monoclinic-phase HfO2(-111) without adsorbates, one impact of a neutral 25 eV N atom, incidence along the normal, b = 1.69 Å to O at the top and b = 0.10 Å to Hf at depth 0.9 Å below the top, aimed 0.1 Å from the highest Hf atom, slab at 0 K by r2SCAN molecular dynamics (remark: not checked against measurements; one trajectory, not a mean) -> number of target bonds broken and not re-formed 0.00